Calculated properties

| crystal | symmetry | system | theory | remark | result |
|---|---|---|---|---|---|
| (0001)-oriented wurtzite-phase ZnO, surface-hydroxylated to 5.6 bridging OH groups/nm² | - | C atom (bonded to 2 H, C and S) of intact adsorbed EtSH, surface coverage 0.92 nm⁻² | r²SCAN ΔSCF on r²SCAN+rVV10 geometries | not checked against measurements; the slab has an unscreened polarization field; at best metastable, as a reacted form is lower; a bond of the surface opens | C 1s core-level shift vs. C bonded to 2 H, C and S in gas-phase EtSH -2.12 eV; initial-state part of the C 1s shift (relative to C bonded to 2 H, C and S in gaseous EtSH) -0.64 eV; final-state (screening) part of the C 1s shift (relative to C bonded to 2 H, C and S in gaseous EtSH) -1.48 eV |
| bare Mo(110) | - | C atom (bonded to 2 H and O, and to 2 Mo of the surface) of intact adsorbed HCHO, coverage 0.89 per nm² | RPBE ΔSCF on r²SCAN+rVV10 geometries | not checked against measurements | ΔBE(C 1s) vs. C bonded to 2 H and O in HCHO(g) (adsorbate-free surface work function added) -4.74 eV |
| OH-covered β-Ga$_2$O$_3$(010) (terminal hydroxyl density 5.8 nm⁻², bridging hydroxyl density 5.8 nm⁻²) | - | C atom (in C4H10AlO; bonded to H, O and 2 C) of the adsorbed product of the step O-H* + AlMe2(OiPr) → O-AlMe(OiPr)* + CH4, surface coverage 0.73 nm⁻² | r²SCAN ΔSCF on r²SCAN+rVV10 geometries | not checked against measurements; the product may have lower forms | C 1s binding energy shift relative to C bonded to H, O and 2 C in gas-phase AlMe2(OiPr) -0.51 eV; initial-state part of the C 1s shift (relative to C bonded to H, O and 2 C in gaseous AlMe2(OiPr)) 0.60 eV; screening contribution to the C 1s CLS vs. C bonded to H, O and 2 C in gas-phase Me2AlOiPr -1.11 eV |
| CoSi$_2$(111) (bare, Si-Co-Si termination) | - | C atom (bonded to 3 H and N; one of 8 alike) of intact adsorbed Zr(NMe2)4, surface coverage 0.91 nm⁻² | PBEsol ΔSCF on r²SCAN+rVV10 geometries | not checked against measurements | core-level C 1s binding-energy shift (relative to C bonded to 3 H and N in gaseous Zr(NMe2)4, a mean over 8 such atoms, after adding the adsorbate-free surface's work function) -0.26 eV |
| bare Cu$_2$O (111) substrate | - | C atom (bonded to 2 H, O and C) of intact adsorbed EtOH, surface coverage 0.81 nm⁻² | r²SCAN ΔSCF on r²SCAN+rVV10 geometries | not checked against measurements; another termination may be more stable; the surface is metastable, as it has a lower form; includes a rearrangement of the slab; less sure, as electrons probably drifted into a level that the hole pulls down | C 1s core-level shift (CLS) vs. gas-phase EtOH C bonded to 2 H, O and C -0.21 eV; final-state (screening) part of the C 1s shift (relative to C bonded to 2 H, O and C in gaseous EtOH) -1.79 eV |
| α-cristobalite SiO$_2$(101) with 4.9 Q³ silanols/nm² | - | C atom (in C9H17N2O3Ti; bonded to H, O and 2 C; one of 2 alike) of the adsorbed product of the step O-Ti(C5H5)(NMe2)2* + O3 → O-Ti(NMe2)2(C5H5O3)* (earlier: TiCp(NMe2)3 binds at O-H and loses NMe2 as HNMe2), surface coverage 0.61 nm⁻² | r²SCAN ΔSCF on r²SCAN+rVV10 geometries | not checked against measurements; the product may have lower forms | core-level C 1s binding-energy shift (relative to C bonded to H, 2 C and Ti in gaseous TiCp(NMe2)3) 2.23 eV; initial-state part of the C 1s shift (relative to C bonded to H, 2 C and Ti in gaseous TiCp(NMe2)3) 2.39 eV; final-state (screening) part of the C 1s shift (relative to C bonded to H, 2 C and Ti in gaseous TiCp(NMe2)3) -0.16 eV |
| clean (100) facet of the cubic polymorph of TaN (distorted structure) | - | C atom (bonded to 3 H and C) of intact adsorbed Pt(MeCp)Me3, surface coverage 0.65 nm⁻² | RPBE ΔSCF on r²SCAN+rVV10 geometries | not checked against measurements; the thin slab distorts; the surface is metastable, as it has a lower form; partly dissociated, with a bond stretched by over 18%; the slab is probably too thin, so it may be 0.4 eV off; the hole is probably overscreened in this small cell | core-level C 1s binding-energy shift (relative to C bonded to 3 H and C in gaseous Pt(MeCp)Me3, after adding the adsorbate-free surface's work function) -1.75 eV |
| clean Ru(0001) surface | - | C atom (bonded to H, 2 C and Zr, and to Ru of the surface) of intact adsorbed ZrCp(NMe2)3, surface coverage 0.99 nm⁻² | PBEsol ΔSCF on r²SCAN+rVV10 geometries | not checked against measurements; partly dissociated, with a bond stretched by over 18% | core-level C 1s binding-energy shift (relative to C bonded to H, 2 C and Zr in gaseous ZrCp(NMe2)3, after adding the adsorbate-free surface's work function) -0.08 eV |
| C (carbon) | Fd$\bar{3}$m | As–Mg complex (As$_{C}$–Mg$_{C}$), charge +1, atom: C with 3 C at 1.48 to 1.65 Å, 1 Mg at 1.84 Å and 1 As at 2.32 Å, 1.8 Å from the defect | HSE06 ΔSCF on r²SCAN geometries | such values missed their lab check; one k-point can split like atoms by about 0.3 eV | C 1s core-electron binding energy shift (ΔCEBE) relative to the pristine lattice -0.83 eV |
| bare TiN(100) | - | C atom (in C4H10N; bonded to 2 H, N and C; one of 2 alike) of the adsorbed product of the step Ta(NtBu)(NEt2)3 → Ta(NtBu)(NEt2)2* + NEt2*, coverage 0.86 per nm² | PBEsol ΔSCF on r²SCAN+rVV10 geometries | not checked against measurements; the product may have lower forms; the hole is probably overscreened in this small cell | core-level C 1s binding-energy shift (relative to C bonded to 2 H, N and C in gaseous Ta(NtBu)(NEt2)3, a mean over 6 such atoms, after adding the adsorbate-free surface's work function) -1.70 eV |
| clean W(110) surface | - | C atom (in CF; bonded to F, and to 4 W of the surface) of reacted CF3 (split into CF (on W) and 2 × F (on W)), surface coverage 0.88 nm⁻² | PBEsol ΔSCF on r²SCAN+rVV10 geometries | not checked against measurements; other products may be lower | E$_B$(C 1s) + Φ(adsorbate-free surface) − E$_B$(C 1s of C bonded to 4 H in gas-phase CH$_4$) -1.12 eV |
| bare Si$_{0.5}$Ge$_{0.5}$(100) slab with surface dimers buckled in a p(2 × 2) pattern | - | C atom (bonded to H and 2 C; C-C 1.37 to 1.43 Å) of intact adsorbed Ru(EtCp)2, surface coverage 0.82 nm⁻² | r²SCAN ΔSCF on r²SCAN+rVV10 geometries | not checked against measurements; one random arrangement of the alloy; partly dissociated, with a bond stretched by over 18%; less sure, as electrons probably drifted into a level that the hole pulls down | core-level C 1s binding-energy shift (relative to C bonded to H, 2 C and Ru in gaseous Ru(EtCp)2, 1.43, 1.43 and 2.18 Å from its heavy neighbours) -0.61 eV; final-state (screening) part of the C 1s shift (relative to C bonded to H, 2 C and Ru in gaseous Ru(EtCp)2, 1.43, 1.43 and 2.18 Å from its heavy neighbours) -1.40 eV |
| clean Al(111) surface | - | C atom (in C3NiO3; bonded to O and Ni; one of 3 alike) of the adsorbed product of the step Ni(CO)4 → Ni(CO)3* + CO*, surface coverage 0.91 nm⁻² | r²SCAN ΔSCF on r²SCAN+rVV10 geometries | not checked against measurements; the product may have lower forms | C 1s CLS with the bare substrate's work function added, vs. gaseous Ni(CO)$_4$ (C site bonded to O and Ni) -3.46 eV; initial-state part of the C 1s shift (relative to C bonded to O and Ni in gaseous Ni(CO)4, after adding the adsorbate-free surface's work function) -0.12 eV; final-state (screening) part of the C 1s shift (relative to C bonded to O and Ni in gaseous Ni(CO)4, after adding the adsorbate-free surface's work function) -3.34 eV |
| surface-hydroxylated anatase TiO$_2$(001) (4.7 OH_t/nm²) | - | C atom (in C9H24N3Ti; bonded to 3 H and C; one of 3 alike) of the adsorbed product of the step O-H* + Ti(NEtMe)4 → O-Ti(NEtMe)3* + HNEtMe, surface coverage 0.78 nm⁻² | PBEsol ΔSCF on r²SCAN+rVV10 geometries | not checked against measurements; the real surface's full reconstruction is left out; the product may have lower forms | core-level C 1s binding-energy shift (relative to C bonded to 3 H and C in gaseous Ti(NEtMe)4) -0.20 eV |
| a-HfO$_2$ (6.7 OH/nm²) | - | C atom (bonded to 3 H and C; one of 3 alike) of intact adsorbed tBuNH2, surface coverage 0.84 nm⁻² | PBEsol ΔSCF on r²SCAN+rVV10 geometries | not checked against measurements; one small patch, and a learned potential made the glass | core-level C 1s binding-energy shift (relative to C bonded to 3 H and C in gaseous tBuNH2) -0.93 eV |
| hydroxylated α-Al$_2$O$_3$(0001) surface with 15.3 bridging OH groups per nm² | - | C atom (in a molecule with no bond to the surface; bonded to 3 H and C; one of 2 alike) of intact adsorbed Ru(EtCp)2, surface coverage 0.73 nm⁻² | PBEsol ΔSCF on r²SCAN+rVV10 geometries | not checked against measurements | core-level C 1s binding-energy shift (relative to C bonded to 3 H and C in gaseous Ru(EtCp)2) -1.01 eV |